Calculated properties

the reaction CH3C(CH)NC* + O* → CH3C(C)NC* + OH* on Ni(111) | harmonic transition-state theory on optB88-vdW//rev-vdW-DF2 (remark: the same calculation in rev-vdW-DF2 missed its lab check on barriers) | log10 of the site-normalized forward rate constant in s⁻¹ at unit coverages, 200 °C 1.4 | log10 of the site-normalized forward rate constant in s⁻¹ at unit coverages, 300 °C 3.5 | log10 of the site-normalized forward rate constant in s⁻¹ at unit coverages, 400 °C 5.0 | log10 of the reverse rate constant in s⁻¹ at 300 °C, per site at unit coverages 3.1
dissociation of adsorbed SiO into adsorbed O and Si on Ir(111) | rev-vdW-DF2 (remark: this method missed its lab check) | activation energy from the adsorbed reactant 1.31 eV | E_TS relative to the gas-phase reactant -1.64 eV
Cd-doped InAs (F-43m, 6.6×10²⁰ cm⁻³, 3.7% of In sites substituted), periodically repeated neutral impurity, at the pure host's r2SCAN+rVV10 lattice constants, SOC not included | LAK on r²SCAN geometries (remark: not checked against measurements) | depth of the Fermi level below the VBM (pristine host, same hole density, compensating jellium) 0.195 eV
CH₃CH(CH₃)O-covered N/Ti-terminated TiN(100), lateral cell area: 1.07 nm² | RPBE//rev-vdW-DF2 (remark: not checked against measurements; lies above a mixture of thinner and denser layers in rev-vdW-DF2) | average formation energy per adsorbate at a coverage of 1.9 nm⁻², relative to gas-phase CH₄, H₂O and H₂ 1.98 eV | average formation energy per adsorbate at a coverage of 2.8 nm⁻², relative to gas-phase CH₄, H₂O and H₂ 1.98 eV
aqueous [Ru(C3H6NO2)(H2O)4]²⁺, octahedral, doublet, ligand bound by 1 amine N and 1 carboxyl O; ligand, in any protonation state: β-alaninate | B3LYP-D4/C-PCM with no outer waters | r(Ru–O_carboxyl) 1.968 Å | Ru–N(amine) bond length 2.072 Å | d_min(Ru–OH2) 2.049 Å | maximum Ru–O(water) bond length 2.152 Å
a shorted capacitor of tetragonal (P4mm) PbTiO3 (001) between Pt(001) electrodes, 17 cation planes thick, ending in TiO2, fcc Pt strained to fit the film, abrupt single-domain model, with Nb in place of all the outermost cations at its top interface, polarized toward the top interface | HSE06 band edges on the r²SCAN+rVV10 line-up (remark: this method missed its lab check) | E_C − E_F at the interface that the polarisation points away from 1.38 eV | electron SBH at the interface on the head side of the polarization vector 1.24 eV | depth of the valence-band maximum below the electrode Fermi level (P away from the interface) 1.56 eV | hole Schottky barrier height with polarization pointing toward the interface 1.70 eV
amorphous phase of In-Ga-Zn-O with 2:1:1 cation stoichiometry, In atom (with a share of the trapped electrons; neighbours O at 2.14, 2.20, 2.26, 2.26 and 2.40 Å; nearest metal Zn at 2.85 Å; 2.25 Å from the defect) at an O vacancy (charge 0; the missing O was bonded to 2 In, 1 Ga and 1 Zn; nearest metals Zn at 1.4 Å, In at 2.3 Å, In at 2.4 Å, Ga at 2.4 Å and Zn at 3.5 Å) | r2SCAN (remark: such values missed their lab check, which had only other elements; a learned potential made the glass; it may ionize in a larger cell) | ¹¹⁵In NMR quadrupolar coupling parameter C_Q -230 MHz | quadrupolar asymmetry 0.63
pair of neutral Co atoms in vacuum, most stable electronic state found within the spin-unrestricted approach | scalar-relativistic r²SCAN | difference between the numbers of majority- and minority-spin electrons at 0.25 Å 2 | difference between the numbers of majority- and minority-spin electrons at 0.3 Å 4 | difference between the numbers of majority- and minority-spin electrons at 0.35 Å 2 | difference between the numbers of majority- and minority-spin electrons at 0.4 Å 2 | difference between the numbers of majority- and minority-spin electrons at 0.45 Å 2 | difference between the numbers of majority- and minority-spin electrons at 0.6 Å 4
wurtzite Ga₀.₇₅Sc₀.₂₅N containing 8.33 at.% indium relative to total cations, cell and ions relaxed to zero stress, one Ga₃₂Sc₁₂In₄N₄₈ SQS cell, single ferroelectric domain | LDA (remark: not checked against measurements) | C11 290 GPa | C12 143 GPa | C13 123 GPa | C33 259 GPa | C44 74 GPa
wurtzite-structure GaN containing 12.5 at.% magnesium and 12.5 at.% zirconium relative to total cations, cell and ions relaxed to zero stress, one Ga₃₆Mg₆Zr₆N₄₈ SQS cell, single ferroelectric domain | r2SCAN (remark: not checked against measurements) | piezoelectric stress constant e33 1.59 C/m2 | piezoelectric stress constant e31 -0.53 C/m2 | piezoelectric stress constant e15 -0.25 C/m2 | e31,f -1.17 C/m2
gas-phase dissociative ionization e⁻ + PO(OMe) → P(OMe) + O⁺ + 2 e⁻ | B2GP-PLYP-D3(BJ)//ωB97X-D3(BJ) (remark: not checked against measurements) | thermodynamic energy threshold E_thr at 0 K 20.68 eV
zinc-blende BAs, point defect H_As, charge state 0, optimized geometry with off-center H, 1E20 defects/cc | r²SCAN + T-matrix and Boltzmann transport (remark: this method missed its lab check) | k_L (T = 300 K, boundary scattering length 20 nm) 15.9 W/m-K | k_L (T = 300 K, boundary scattering length 100 nm) 33.7 W/m-K | k_L (T = 300 K, boundary scattering length 1000 nm) 54.7 W/m-K
orthorhombic-phase (100) Hf₀.₅Zr₀.₅O₂ on top of a-SiO₂, Zr atom (bonded to 6 O at 2.03 to 2.29 Å and 1 H at 2.15 Å; bonded to the added H; 1.1 Å into the orthorhombic Hf0.5Zr0.5O2 from the interface) at interstitial H (charge -1; 0.4 Å into the amorphous SiO2 from the interface) in a stack | HSE06 (remark: one small model of the interface; the alloy is an ordered stand-in) | Zr IAO charge (ground state) 1.60 e
CH₃CH₂OH* dissociation to CH₂CH₂OH* and H* on the Ru(0001) surface with 1.9 preadsorbed EtCp ligands per nm², lateral cell area: 1.59 nm² | optB88-vdW//rev-vdW-DF2 (remark: the same calculation in rev-vdW-DF2 missed its lab check on clean surfaces' barriers; any barrier to entering the layer is left out) | E_TS relative to the gas-phase reactant 0.25 eV
gas-phase AsFCl fragmenting into AsF and atomic chlorine | CCSD(T)//ωB97X-D3(BJ) (remark: not checked against measurements) | BDE at 0 K 3.21 eV
[WO₄]²⁻ + H₂O₂ ⇌ [WO₃(O₂)]²⁻ + H₂O in water, ligand, in any protonation state: peroxide | LC-ωPBE-D3(BJ)/SMD//B3LYP-D4 with no outer waters (remark: not checked against measurements, and ωB97M-V/SMD's mean absolute error on binding constants is 8.1 log units) | log_10 K (25 °C) 2.4
hydroxylated monoclinic ZrO₂(-111) facet bearing 4.5 bridging OH groups per square nanometer, tetrakis(dimethylamido)hafnium adsorbed on a full inhibitor layer of bis(dimethylamino)dimethylsilane (bound by SiMe2(NMe2)2 + H* → SiC4H12N* + C2H7N; 2.3 per nm²), less one molecule per cell,, slab cell with a surface area of 1.33 nm² | transition-state theory on optB88-vdW//r²SCAN+rVV10 (remark: not checked against measurements; with estimated vibrations) | Arrhenius activation energy of molecular desorption at 250 °C 1.87 eV | log10 k_des (k_des in s⁻¹) for desorption of the intact molecule at 150 °C 2.9 | log10 k_des (k_des in s⁻¹) for desorption of the intact molecule at 250 °C 7.1 | log10 k_des (k_des in s⁻¹) for desorption of the intact molecule at 350 °C 10.0
Si-terminated fluorite NiSi2(111) with one surface Ni vacancy per cell, cut with its top layer 0.78 Å above the next (Ni) layer, 151 Å² surface cell | r²SCAN + Boltzmann transport (remark: this method missed its lab check on pure metals) | diffuse scattering fraction 1 - p (0 for specular scattering) 0.569 | dρ/d(1/t) per surface in the thick-film limit 17.25 μΩ cm nm | diffuse scattering cross section per defect 11.1 Å² | added resistivity × thickness versus the clean surface, scaled to one defect per nm² 3.36 μΩ cm nm
distorted cubic TaN(100) without adsorbates, surface Ta atom (bonded to 5 N, and to O of the adsorbate; 0.5 Å below the adsorbate-free surface's top heavy atom) beside reacted acetic acid (split into C2H3O (on Ta) and OH (on Ta)), θ = 0.65 nm⁻² | r²SCAN+rVV10 (remark: the thin slab distorts; the surface is metastable, as it has a lower form; other products may be lower) | shortest Ta–N bond length 2.09 Å | d_max(Ta–N) 2.30 Å | bond length between surface Ta and adsorbate O 1.95 Å
[Co(H₂O₂)(O₂)(H₂O)₄]+ in water, octahedral, quintet, ligand bound by 1 O and 1 OH, protonated at O and coordinated O; ligand, in any protonation state: peroxide | B3LYP-D4/C-PCM with no outer waters (remark: a ligand is largely a radical, so the oxidation state is only formal) | Co–O(ligand) bond length 2.086 Å | bond length from Co to the ligand's OH 2.155 Å | d_min(Co–OH2) 2.092 Å | maximum Co–O(water) bond length 2.147 Å
cyclic surface species cyclo[C(CCH₂)CCHCHCH] on the mixed aluminum/nickel-terminated NiAl(110) face | rev-vdW-DF2 (remark: this method missed its lab check) | formation energy (reference species: CH₄(g), H₂(g)) 8.44 eV
the gas-phase dissociative electron attachment e⁻ + GeCpMe3 → GeCpMe2⁻ (rearranged) + CH3 | r²SCAN-D4//ωB97X-D3(BJ) (remark: not checked against measurements) | thermodynamic energy threshold E_thr at 0 K 1.43 eV
rearranged form of amorphous Si3N4 with F and NH, after replacing 0.9 N per nm² by 3 F each, removal of one surface atom as SiF4(g), A = 1.16 nm² per surface cell | rev-vdW-DF2//r²SCAN+rVV10 (remark: not checked against measurements; an upper bound; one patch of a glass that a learned potential made) | lowest removal energy found among the sites, with any ligands supplied by the surface 5.12 eV
electron-impact fragmentation of TeO₂Br₂ gas into a rearranged TeO₂Br⁺ cation and the atomic anion Br⁻ | PBE0-D3(BJ)//ωB97X-D3(BJ) (remark: not checked against measurements) | thermodynamic energy threshold E_thr at 0 K 7.90 eV
a-Al₂O₃ with an OH site density of 7.2 sites/nm², reaction O-H* + Hf(NMe2)4 → O-Hf(NMe2)3* + HNMe2 (Hf(NMe2)4 = tetrakis(dimethylamido)hafnium) at a full inhibitor layer of aniline (bound by aniline + OH* → C6H6N* + H2O; 4.5 per nm²), surface cell area 1.11 nm², p = 10 Pa | transition-state theory on HSE06-D3(BJ)//r²SCAN+rVV10 (remark: not checked against measurements; from a constrained structure, not a true saddle; one patch of a glass that a learned potential made; the final products' energy is unknown; the slab has a lower form; with estimated vibrations) | log10 of the site-normalised net rate (s⁻¹) at 150 °C, parallel reactions not considered -116.7 | log10 of the site-normalised net rate (s⁻¹) at 250 °C, parallel reactions not considered -95.5 | log10 of the site-normalised net rate (s⁻¹) at 350 °C, parallel reactions not considered -81.0
adsorbed GeCl₄ on unpassivated Si(100) with a p(2×2) buckled-dimer reconstruction, molecularly adsorbed at 0.85 per nm² | HSE06-D3//r²SCAN+rVV10 (remark: the same calculation in r2SCAN+rVV10 missed its lab check; at best metastable, as a reacted form is lower in r2SCAN+rVV10) | electronic adsorption energy ΔE_ads, exothermic negative -0.65 eV
CHCN adsorbed on Ni/Si-terminated NiSi(010) (axes b < a < c) | RPBE//rev-vdW-DF2 (remark: the same calculation in rev-vdW-DF2 missed its lab check) | formation energy (gas-phase references: CH₄, NH₃, H₂) 3.94 eV
one Sr atom on free-standing graphene with a six-atom hole (one ring) whose 6 rim atoms are replaced by O | r²SCAN+rVV10 (remark: this method missed its lab check) | binding strength at the deepest site, measured from the isolated atom (positive if bound) 2.55 eV | adsorption energy at the most stable site relative to bulk Sr, negative if more stable than the bulk -0.57 eV | energy relative to an adatom on the pristine sheet at its deepest site -1.29 eV
gas-phase dissociative electron attachment e⁻ + ZrCl(OEt) → ZrCl + OEt⁻ | CCSD(T)//ωB97X-D3(BJ) (remark: not checked against measurements; a ground state's spin is unsure) | thermodynamic energy threshold E_thr at 0 K 3.80 eV
wurtzite AlN with Lu on 8.33% of the cation sites, (0001) film at -3% biaxial strain, one quasi-random Al44Lu4N48 cell | r²SCAN+rVV10 (remark: not checked against measurements) | ε_⊥^S (static, E ⊥ c) 7.84 | ε_zz (static, z ∥ c) at constant strain 9.24
an isolated pair of neutral V and Pb atoms, lowest electronic state found, classical scattering by the repulsive part of the potential, by centre-of-mass energy | scalar-relativistic r²SCAN (remark: not checked against measurements) | diffusion cross section at 100 eV 4.92 Å² | diffusion cross section at 300 eV 3.02 Å² | diffusion cross section at 1000 eV 1.64 Å² | diffusion cross section at 3000 eV 0.882 Å²
SiO₂ on Si₀.₇₅Ge₀.₂₅(001) pseudomorphic to Si, Si dangling bond (backed by two Si and one Ge, a centre of the Pb family) near the interface, 0.9 Å into the Si0.75Ge0.25 from interface 1, total charge 0, reaction: Si• + H2O → Si-OH + H | r2SCAN (remark: one path at one site in one model; the released atom ends up bonded, not free; only H's modes are counted; not checked against measurements) | ZPE correction to the forward barrier (H) -0.201 eV | ZPE correction to E_a,fwd with D in place of H -0.142 eV | zero-point vibrational energy correction to the reverse activation barrier, ordinary hydrogen (¹H) -0.107 eV | ΔZPE of the reverse barrier with deuterium -0.075 eV | zero-point energy correction to the reaction energy, with hydrogen -0.094 eV | ZPE correction to the reaction energy (D) -0.067 eV